Computed values

Ge3TeSe2 in P3m1 was studied in r²SCAN+D4, where its volume equals 24.7 Å³ per atom.
Zr20Ge16O in C2/m (nonmagnetic calculation) was studied in r2SCAN, where its density equals 7.18 g/cm³, its cohesive energy equals 5.73 eV/atom and its states at Fermi level equals 0.443 per eV per atom.
Within r2SCAN, intermetallic ZrGa3 in Pm-3m is found to have a shear modulus of 36 GPa and a Young's modulus of 98 GPa.
Sc7Ta2N7 (scandium tantalum nitride) in I4/mmm was studied in r2SCAN, where its magnetic moment equals 0.00 μB per atom.